formula & system & theory & remark & ¹³⁹La Fermi contact hyperfine coupling [MHz] & anisotropic ¹³⁹La hyperfine coupling constant b (A∥ = a + 2b) [MHz] \\
\hline
A-type lanthanum oxide & complex of a Si substitutional on La and a N substitutional on O (Si_La–N_O), charge -1, spin 1/2, on the O site with 4 La at a mean 2.39 Å, about C1 symmetry, nucleus: La with 7 O at 2.40 to 2.91 Å, 3.81 Å from the atom with the most spin & PBEsol on HSE06 geometries & this charge is never the stable one; the cell is far too small for this state; the isotropic part lacks core polarization & 35.6 & 10.2 \\